Simulation summary

Crystal	Space group	Functional	Remark	Energy of mixing from Ti5In2Bi and Ti5In2As in the I4/mmm structure [meV/atom]
Ti$_{15}$In$_{6}$BiAs$_{2}$	Fmmm, orthorhombic	r2SCAN+rVV10	doubtful: it includes the strain energy of another functional's geometry	9.069